LaY0.75Al0.25O3–Bi0.5La0.5InO3 heterointerface on Bi0.5La0.5InO3(001)
functional: a dielectric-dependent hybrid+SOC
remark: this method failed a lab check: barrier for electrons
electron barrier from the first layer into the second: -2.008 eV

wurtzite-derived Zn₂PN₃(100)/hexagonal WS₂(0001)
functional: r2SCAN+rVV10 with HSE06 band edges
valence offset (film less substrate): -0.12 eV
conduction offset (film less substrate): 2.59 eV

cubic BaSe(100) on top of trigonal BaMg₂Sb₂(101̄1)
functional: r2SCAN+rVV10
work of separation: 0.72 J/m²
shortest distance across: 2.68 Å
interface dipole: -0.76 eV

half-Heusler HoNiSb(110)/cubic TbNiSb(110)
functional: r2SCAN+rVV10 with HSE06 band edges
remark: 4f levels left out
valence offset (film less substrate): 0.05 eV
conduction offset (film less substrate): 0.01 eV